SbAs in P213, carriers: electrons by PBEsol, with HSE06's band energies (remark: not converged) => mobility of electrons along the most favourable axis, calculated with full matrix elements 170 cm²/(V s), weighted electron mobility μ(m*_DOS/me)^(3/2) 440 cm²/(V s), electron transport relaxation time τe 24 fs
AlZnCdAgTe₄ in I4̄, No. 82, carriers: electrons by PBEsol, with HSE06's band energies => mobility of electrons along the most favourable axis, calculated with full matrix elements 1100 cm²/(V s), μe ⊥ c (tetragonal, trigonal or hexagonal) 1100 cm²/(V s), mobility of electrons along the unique axis c of a uniaxial crystal 1100 cm²/(V s), weighted electron mobility μ(m*_DOS/me)^(3/2) 49 cm²/(V s), electron transport relaxation time τe 84 fs, thermopower magnitude at an electron density of 10¹⁸ cm⁻³ from the same model 220 uV/K
calcium gallate in Fd3̄m, No. 227, carriers: electrons by PBEsol, with HSE06's band energies => mobility of electrons along the most favourable axis, calculated with full matrix elements 240 cm²/(V s), weighted electron mobility μ(m*_DOS/me)^(3/2) 43 cm²/(V s), electron transport relaxation time τe 45 fs, thermopower magnitude at an electron density of 10¹⁸ cm⁻³ from the same model 290 uV/K, share of electron resistivity from LA and TA phonon scattering (nearest 5%) 0.00 %, conduction-band density-of-states mass from the HSE06 band structure 0.32 m_e
zinc-blende beryllium telluride, carriers: both by PBEsol, with HSE06's band energies => mobility of electrons along the most favourable axis, calculated with full matrix elements 430 cm²/(V s), weighted electron mobility μ(m*_DOS/me)^(3/2) 410 cm²/(V s), electron transport relaxation time τe 89 fs, thermopower magnitude at an electron density of 10¹⁸ cm⁻³ from the same model 430 uV/K, share of electron resistivity from LA and TA phonon scattering (nearest 5%) 35 %, conduction-band density-of-states mass from the HSE06 band structure 0.98 m_e
BeZn₂HgSe₄ in I4̄, No. 82, carriers: electrons by PBEsol, with HSE06's band energies => mobility of electrons along the most favourable axis, calculated with full matrix elements 640 cm²/(V s), μe ⊥ c (tetragonal, trigonal or hexagonal) 640 cm²/(V s), mobility of electrons along the unique axis c of a uniaxial crystal 560 cm²/(V s), weighted electron mobility μ(m*_DOS/me)^(3/2) 33 cm²/(V s), electron transport relaxation time τe 53 fs, thermopower magnitude at an electron density of 10¹⁸ cm⁻³ from the same model 230 uV/K
3R-MoSe2 in R3m, carriers: electrons by PBEsol, with HSE06's band energies (remark: not converged) => mobility of electrons along the most favourable axis, calculated with full matrix elements 290 cm²/(V s), μe ⊥ c (tetragonal, trigonal or hexagonal) 220 cm²/(V s), mobility of electrons along the unique axis c of a uniaxial crystal 290 cm²/(V s), weighted electron mobility 400 cm²/(V s), electron transport relaxation time τe 87 fs
AlAuZn₂Se₄ in I4̄2m, No. 121, carriers: electrons by PBEsol, with HSE06's band energies => mobility of electrons along the most favourable axis, calculated with full matrix elements 800 cm²/(V s), μe ⊥ c (tetragonal, trigonal or hexagonal) 730 cm²/(V s), mobility of electrons along the unique axis c of a uniaxial crystal 800 cm²/(V s), weighted electron mobility μ(m*_DOS/me)^(3/2) 35 cm²/(V s), electron transport relaxation time τe 59 fs, thermopower magnitude at an electron density of 10¹⁸ cm⁻³ from the same model 220 uV/K
AlBePTe in R3m, No. 160, carriers: electrons by PBEsol, with HSE06's band energies => mobility of electrons along the most favourable axis, calculated with full matrix elements 490 cm²/(V s), μe ⊥ c (tetragonal, trigonal or hexagonal) 490 cm²/(V s), weighted electron mobility μ(m*_DOS/me)^(3/2) 360 cm²/(V s), electron transport relaxation time τe 96 fs, thermopower magnitude at an electron density of 10¹⁸ cm⁻³ from the same model 410 uV/K, conduction-band density-of-states mass from the HSE06 band structure 0.83 m_e
aluminum monotelluride in R3̄m, No. 166, carriers: electrons by PBEsol, with HSE06's band energies (remark: not converged) => mobility of electrons along the most favourable axis, calculated with full matrix elements 150 cm²/(V s), mobility of electrons along the unique axis c of a uniaxial crystal 150 cm²/(V s)
GaInO₃ in R3c, No. 161, carriers: electrons by PBEsol, with HSE06's band energies => mobility of electrons along the most favourable axis, calculated with full matrix elements 380 cm²/(V s), μe ⊥ c (tetragonal, trigonal or hexagonal) 380 cm²/(V s), μe along c 340 cm²/(V s), weighted electron mobility μ(m*_DOS/me)^(3/2) 40 cm²/(V s), electron transport relaxation time τe 49 fs, thermopower magnitude at an electron density of 10¹⁸ cm⁻³ from the same model 260 uV/K
rock-salt barium oxide, carriers: electrons by PBEsol, with HSE06's band energies => mobility of electrons along the most favourable axis, calculated with full matrix elements 45 cm²/(V s), weighted electron mobility μ(m*_DOS/me)^(3/2) 56 cm²/(V s), electron transport relaxation time τe 13 fs, thermopower magnitude at an electron density of 10¹⁸ cm⁻³ from the same model 460 uV/K, share of electron resistivity from LA and TA phonon scattering (nearest 5%) 5 %, conduction-band density-of-states mass from the HSE06 band structure 1.16 m_e
MgBiSbO₆ in P4₂nm, No. 102, carriers: electrons by PBEsol, with HSE06's band energies => mobility of electrons along the most favourable axis, calculated with full matrix elements 370 cm²/(V s), μe ⊥ c (tetragonal, trigonal or hexagonal) 280 cm²/(V s), mobility of electrons along the unique axis c of a uniaxial crystal 370 cm²/(V s), weighted electron mobility μ(m*_DOS/me)^(3/2) 44 cm²/(V s), electron transport relaxation time τe 50 fs, thermopower magnitude at an electron density of 10¹⁸ cm⁻³ from the same model 280 uV/K
YAg3Te3 in P-31m, carriers: electrons by PBEsol, with HSE06's band energies (remark: not converged) => mobility of electrons along the most favourable axis, calculated with full matrix elements 300 cm²/(V s), mobility of electrons along the unique axis c of a uniaxial crystal 300 cm²/(V s), weighted electron mobility μ(m*_DOS/me)^(3/2) 30 cm²/(V s), electron transport relaxation time τe 35 fs, thermopower magnitude at an electron density of 10¹⁸ cm⁻³ from the same model 310 uV/K, conduction-band density-of-states mass from the HSE06 band structure 0.30 m_e
CuAlS2 in Pmc21, carriers: electrons by PBEsol, with HSE06's band energies => mobility of electrons along the most favourable axis, calculated with full matrix elements 550 cm²/(V s), weighted electron mobility μ(m*_DOS/me)^(3/2) 75 cm²/(V s), electron transport relaxation time τe 86 fs, thermopower magnitude at an electron density of 10¹⁸ cm⁻³ from the same model 280 uV/K, share of electron resistivity from LA and TA phonon scattering (nearest 5%) 10 %, conduction-band density-of-states mass from the HSE06 band structure 0.27 m_e
lithium niobate-type zinc metagermanate, carriers: electrons by PBEsol, with HSE06's band energies => mobility of electrons along the most favourable axis, calculated with full matrix elements 300 cm²/(V s), μe ⊥ c (tetragonal, trigonal or hexagonal) 300 cm²/(V s), μe along c 250 cm²/(V s), weighted electron mobility μ(m*_DOS/me)^(3/2) 39 cm²/(V s), electron transport relaxation time τe 44 fs, thermopower magnitude at an electron density of 10¹⁸ cm⁻³ from the same model 280 uV/K
copper aluminum ditelluride in P4̄m2, No. 115, carriers: electrons by PBEsol, with HSE06's band energies => mobility of electrons along the most favourable axis, calculated with full matrix elements 870 cm²/(V s), μe ⊥ c (tetragonal, trigonal or hexagonal) 840 cm²/(V s), mobility of electrons along the unique axis c of a uniaxial crystal 870 cm²/(V s), weighted electron mobility μ(m*_DOS/me)^(3/2) 250 cm²/(V s), electron transport relaxation time τe 120 fs, thermopower magnitude at an electron density of 10¹⁸ cm⁻³ from the same model 350 uV/K
Ga₂ZnSiAs₄ in I4̄2m, No. 121, carriers: electrons by PBEsol, with HSE06's band energies (remark: not converged) => mobility of electrons along the most favourable axis, calculated with full matrix elements 2400 cm²/(V s), mobility of electrons along the unique axis c of a uniaxial crystal 2400 cm²/(V s)
marcasite-type RuTe2 in Pnnm, carriers: electrons by PBEsol, with HSE06's band energies => mobility of electrons along the most favourable axis, calculated with full matrix elements 120 cm²/(V s), weighted electron mobility μ(m*_DOS/me)^(3/2) 100 cm²/(V s), electron transport relaxation time τe 62 fs, thermopower magnitude at an electron density of 10¹⁸ cm⁻³ from the same model 460 uV/K, share of electron resistivity from LA and TA phonon scattering (nearest 5%) 5 %, conduction-band density-of-states mass from the HSE06 band structure 0.89 m_e
silicon carbide in P4₂/mnm, No. 136, carriers: electrons by PBEsol, with HSE06's band energies => mobility of electrons along the most favourable axis, calculated with full matrix elements 1800 cm²/(V s), μe ⊥ c (tetragonal, trigonal or hexagonal) 1800 cm²/(V s), μe along c 1400 cm²/(V s), weighted electron mobility μ(m*_DOS/me)^(3/2) 720 cm²/(V s), electron transport relaxation time τe 340 fs, thermopower magnitude at an electron density of 10¹⁸ cm⁻³ from the same model 360 uV/K
BeZnS₂ in I4̄2d, No. 122, carriers: both by PBEsol, with HSE06's band energies => mobility of electrons along the most favourable axis, calculated with full matrix elements 250 cm²/(V s), μe ⊥ c (tetragonal, trigonal or hexagonal) 250 cm²/(V s), mobility of electrons along the unique axis c of a uniaxial crystal 130 cm²/(V s), weighted electron mobility μ(m*_DOS/me)^(3/2) 56 cm²/(V s), electron transport relaxation time τe 48 fs, thermopower magnitude at an electron density of 10¹⁸ cm⁻³ from the same model 330 uV/K
chalcopyrite zinc germanium nitride, carriers: electrons by PBEsol, with HSE06's band energies => mobility of electrons along the most favourable axis, calculated with full matrix elements 1300 cm²/(V s), μe ⊥ c (tetragonal, trigonal or hexagonal) 1200 cm²/(V s), mobility of electrons along the unique axis c of a uniaxial crystal 1300 cm²/(V s), weighted electron mobility μ(m*_DOS/me)^(3/2) 120 cm²/(V s), electron transport relaxation time τe 160 fs, thermopower magnitude at an electron density of 10¹⁸ cm⁻³ from the same model 250 uV/K
sodium indate in R3̄m, No. 166, carriers: electrons by PBEsol, with HSE06's band energies => mobility of electrons along the most favourable axis, calculated with full matrix elements 250 cm²/(V s), μe ⊥ c (tetragonal, trigonal or hexagonal) 250 cm²/(V s), μe along c 180 cm²/(V s), weighted electron mobility μ(m*_DOS/me)^(3/2) 38 cm²/(V s), electron transport relaxation time τe 40 fs, thermopower magnitude at an electron density of 10¹⁸ cm⁻³ from the same model 290 uV/K
NdCsO₂ in P6₃/mmc, No. 194, carriers: electrons by PBEsol, with HSE06's band energies => mobility of electrons along the most favourable axis, calculated with full matrix elements 49 cm²/(V s), μe ⊥ c (tetragonal, trigonal or hexagonal) 49 cm²/(V s), mobility of electrons along the unique axis c of a uniaxial crystal 31 cm²/(V s), weighted electron mobility μ(m*_DOS/me)^(3/2) 55 cm²/(V s), electron transport relaxation time τe 13 fs, thermopower magnitude at an electron density of 10¹⁸ cm⁻³ from the same model 460 uV/K
AlInAg₂Se₄ in I4̄, No. 82, carriers: electrons by PBEsol, with HSE06's band energies => mobility of electrons along the most favourable axis, calculated with full matrix elements 800 cm²/(V s), μe ⊥ c (tetragonal, trigonal or hexagonal) 770 cm²/(V s), mobility of electrons along the unique axis c of a uniaxial crystal 800 cm²/(V s), weighted electron mobility μ(m*_DOS/me)^(3/2) 42 cm²/(V s), electron transport relaxation time τe 68 fs, thermopower magnitude at an electron density of 10¹⁸ cm⁻³ from the same model 230 uV/K
As₂Te₂S in R3̄m, No. 166 by PBEsol, with HSE06's band energies (remark: not converged) => mobility of electrons along the most favourable axis, calculated with full matrix elements 1500 cm²/(V s), μe ⊥ c 1500 cm²/(V s)
AlGeSe₃ in R3̄, No. 148, carriers: electrons by PBEsol, with HSE06's band energies => mobility of electrons along the most favourable axis, calculated with full matrix elements 980 cm²/(V s), μe ⊥ c 980 cm²/(V s), mobility of electrons along the unique axis c of a uniaxial crystal 480 cm²/(V s), weighted electron mobility μ(m*_DOS/me)^(3/2) 63 cm²/(V s), electron transport relaxation time τe 79 fs, thermopower magnitude at an electron density of 10¹⁸ cm⁻³ from the same model 240 uV/K
gallium monoxide in Pbca, No. 61, carriers: electrons by PBEsol, with HSE06's band energies => mobility of electrons along the most favourable axis, calculated with full matrix elements 350 cm²/(V s), weighted electron mobility μ(m*_DOS/me)^(3/2) 37 cm²/(V s), electron transport relaxation time τe 38 fs, thermopower magnitude at an electron density of 10¹⁸ cm⁻³ from the same model 290 uV/K, share of electron resistivity from LA and TA phonon scattering (nearest 5%) 0.00 %, conduction-band density-of-states mass from the HSE06 band structure 0.29 m_e